{"formula": "AlVMoO₆", "sg": "P4₂nm", "xc": "r²SCAN+U", "rms displacement along one axis at 298 K (Al) [Å]": 0.061, "rms displacement along one axis at 298 K (V) [Å]": 0.069, "rms displacement along one axis at 298 K (Mo) [Å]": 0.062, "rms displacement along one axis at 298 K (O) [Å]": 0.067}
{"formula": "pilsenite (Bi₄Te₃)", "xc": "r²SCAN+rVV10", "rms displacement along one axis at 298 K (Bi) [Å]": 0.120, "rms displacement along one axis at 298 K (Te) [Å]": 0.106}
{"formula": "YGeF₇", "sg": "P2₁", "xc": "r²SCAN", "rms displacement along one axis at 298 K (Y) [Å]": 0.072, "rms displacement along one axis at 298 K (Ge) [Å]": 0.070, "rms displacement along one axis at 298 K (F) [Å]": 0.119}
{"formula": "Ir₃S₈", "sg": "R-3", "xc": "r²SCAN", "rms displacement along one axis at 298 K (Ir) [Å]": 0.053, "rms displacement along one axis at 298 K (S) [Å]": 0.065}
{"formula": "SbF₅", "sg": "C2/c", "xc": "r²SCAN+rVV10", "rms displacement along one axis at 298 K (Sb) [Å]": 0.110, "rms displacement along one axis at 298 K (F) [Å]": 0.146}
{"formula": "Sr₄Zr₄O₁₁", "sg": "P1", "xc": "r²SCAN", "rms displacement along one axis at 298 K (Sr) [Å]": 0.092, "rms displacement along one axis at 298 K (Zr) [Å]": 0.062, "rms displacement along one axis at 298 K (O) [Å]": 0.097}
{"formula": "K₂Zn₃O₄", "sg": "C2/c", "xc": "r²SCAN", "rms displacement along one axis at 298 K (K) [Å]": 0.124, "rms displacement along one axis at 298 K (Zn) [Å]": 0.091, "rms displacement along one axis at 298 K (O) [Å]": 0.099}
{"formula": "MgCdTe₂", "sg": "R3m", "xc": "r²SCAN+rVV10", "rms displacement along one axis at 298 K (Mg) [Å]": 0.147, "rms displacement along one axis at 298 K (Cd) [Å]": 0.157, "rms displacement along one axis at 298 K (Te) [Å]": 0.136}
{"formula": "FeZr₆Cl₁₄", "sg": "Cmce", "xc": "r²SCAN+rVV10", "rms displacement along one axis at 298 K (Fe) [Å]": 0.085, "rms displacement along one axis at 298 K (Zr) [Å]": 0.101, "rms displacement along one axis at 298 K (Cl) [Å]": 0.133}
{"formula": "TlSr₂NbO₆", "sg": "P2₁/c", "xc": "r²SCAN", "rms displacement along one axis at 298 K (Tl) [Å]": 0.069, "rms displacement along one axis at 298 K (Sr) [Å]": 0.090, "rms displacement along one axis at 298 K (Nb) [Å]": 0.063, "rms displacement along one axis at 298 K (O) [Å]": 0.097}
{"formula": "BaSrSi", "sg": "Pnma", "xc": "r²SCAN", "rms displacement along one axis at 298 K (Ba) [Å]": 0.134, "rms displacement along one axis at 298 K (Sr) [Å]": 0.147, "rms displacement along one axis at 298 K (Si) [Å]": 0.134}
{"formula": "Cs2RbMn2F7", "sg": "I4/mmm", "xc": "r²SCAN+U", "rms displacement along one axis at 298 K (Cs) [Å]": 0.119, "rms displacement along one axis at 298 K (Rb) [Å]": 0.122, "rms displacement along one axis at 298 K (Mn) [Å]": 0.090, "rms displacement along one axis at 298 K (F) [Å]": 0.127}